1. Na6Si2O7 (space group P1): HSE theoretical band gap 4.75 eV
2. NaNiF4 (space group P21/c): HSE theoretical band gap 2.99 eV
3. BaMg5Sb4 (space group Pmmn), no spin: r²SCAN+rVV10 theoretical band gap 0.83 eV
4. monoclinic AgBS₃ (space group Cc): DD-r²SCANH with spin-orbit coupling theoretical band gap 2.61 eV